Computed values

* monoclinic ZrO2 (P21/c), Y replacing Zr, charge +1, spin 1, about C1 symmetry, nucleus: O with 2 Zr at 2.12 to 2.14 Å, 1 O at 2.26 Å and 1 Y at 2.26 Å, 2.65 Å from the atom with the most spin: HSE06 (remark: a lower, rearranged state exists) isotropic ¹⁷O hyperfine coupling a -33.1 MHz, axial ¹⁷O hyperfine coupling b (A∥ = a + 2b) -36.8 MHz, quadrupole coupling eQVzz/h of ¹⁷O -8.43 MHz, field-gradient asymmetry η 0.18, net spin on the atom (in its Voronoi cell) 0.470 electrons, net s spin on the atom (in its PAW sphere) 0.011 electrons
* HfO2 (Pca21), defect pair of an O vacancy defect and Ti replacing Hf, charge +1, spin 1/2, on the O site with 4 Hf at a mean 2.18 Å, about C1 symmetry, nucleus: O with 3 Hf at 2.03 to 2.13 Å, 2.99 Å from the atom with the most spin: PBEsol on HSE06 geometries (remark: the electron may be partly the host's own) isotropic ¹⁷O hyperfine coupling a -3.27 MHz, axial ¹⁷O hyperfine coupling b (A∥ = a + 2b) -0.60 MHz, quadrupole coupling eQVzz/h of ¹⁷O 1.41 MHz, net spin on the atom (in its Voronoi cell) 0.005 electrons
* alpha-Al2O3, defect pair of Si replacing Al and Ga replacing Al, charge 0, spin 1/2, about C3 symmetry, nucleus: O with 1 Si at 1.81 Å and 2 Al at 1.83 to 1.88 Å, 2.36 Å from the atom with the most spin, mean of 3 alike: HSE06 (remark: this charge is never the stable one) isotropic ¹⁷O hyperfine coupling a -45.7 MHz, axial ¹⁷O hyperfine coupling b (A∥ = a + 2b) -5.03 MHz, quadrupole coupling eQVzz/h of ¹⁷O 3.74 MHz, field-gradient asymmetry η 0.85, net spin on the atom (in its Voronoi cell) 0.038 electrons, net s spin on the atom (in its PAW sphere) 0.005 electrons
* HfZrO4 (Pc), Mg on Hf's site next to a vacancy of O, polar orthorhombic phase, Hf and Zr in alternate (001) planes, charge -1, spin 1/2, on the O site with 2 Hf and 1 Zr at a mean 2.11 Å, about C1 symmetry, nucleus: O with 1 Hf at 2.01 Å, 1 Zr at 2.10 Å and 1 Mg at 2.12 Å, 3.14 Å from the atom with the most spin: DD-PBE0 on HSE06 geometries isotropic ¹⁷O hyperfine coupling a -22.0 MHz, axial ¹⁷O hyperfine coupling b (A∥ = a + 2b) -2.98 MHz, quadrupole coupling eQVzz/h of ¹⁷O 0.85 MHz, net spin on the atom (in its Voronoi cell) 0.041 electrons
* hexagonal GeO2, defect pair of Hf replacing Ge and F replacing O, charge 0, spin 1/2, about C1 symmetry, nucleus: O with 2 Ge at 1.74 to 1.77 Å, 1.77 Å from the atom with the most spin, the higher in isotropic coupling's size of 2 such: r²SCAN on HSE06 geometries (remark: this charge is never the stable one; in a test radical the isotropic part was over 25% off the all-electron value) isotropic ¹⁷O hyperfine coupling a -74.2 MHz, axial ¹⁷O hyperfine coupling b (A∥ = a + 2b) -24.2 MHz
* C-type Y2O3, defect pair of an O vacancy defect and Al replacing Y, charge -1, spin 1/2, on the Y site with 6 O at a mean 2.28 Å, about C1 symmetry, nucleus: O with 4 Y at 2.24 to 2.34 Å, 6.18 Å from the atom with the most spin: DD-PBE0 on HSE06 geometries isotropic ¹⁷O hyperfine coupling a -8.59 MHz, axial ¹⁷O hyperfine coupling b (A∥ = a + 2b) -1.17 MHz, quadrupole coupling eQVzz/h of ¹⁷O -0.63 MHz, net spin on the atom (in its Voronoi cell) 0.009 electrons